With ωB97M-V//ωB97X-D3(BJ), we obtain for gaseous CoCp (name: (cyclopentadienyl)cobalt) a GS spin multiplicity of 3.
Calculations on an O vacancy near the interface of Al2O3 on As-terminated In0.5Ga0.5As(001) (1.0 Å into the amorphous Al2O3 from interface 1, the upper As-terminated (001) face of In0.5Ga0.5As against Al2O3) with DFT (r2SCAN) (remark: one site in one model; shallow levels aren't counted; includes a wider rearrangement of the stack) yield a stable charge state across the In<sub>0.5</sub>Ga<sub>0.5</sub>As band gap of 0.00 e.
Calculations on Cu in solid solution in Ta<sub>2</sub>N (tantalum nitride) [P-31m] (Δμ<sub>i</sub> ≤ 0 and vacancy E<sub>f</sub> ≥ 0 as the only bounds on the rich limits, no limits from other compounds) with PBEsol on r2SCAN geometries (remark: not checked against measurements) yield a Ta-rich equilibrium activation enthalpy of interstitial diffusion, with its most stable site as the zero of energy of 3.58 eV and a N-rich equilibrium activation enthalpy of interstitial diffusion, with its most stable site as the zero of energy of 5.17 eV.
Calculations on the ligand transfer F* + SiCl4 → Cl* + SiFCl3, which hands Cl to a top Hf atom (originally bonded to 6 F) on HfF<sub>4</sub>(100) slab (surface unit cell of 1.52 nm²) with ωB97M-V//r2SCAN+rVV10 (remark: r2SCAN+rVV10 missed its lab check on barriers) yield a reaction barrier with respect to the adsorbed reactant of 0.86 eV, a transition-state energy relative to the separated reactants of 0.24 eV, a reverse barrier height referenced to the adsorbed products of 0.98 eV and an overall activation barrier including product desorption (maximum energy increase from any state to a subsequent one) of 0.86 eV.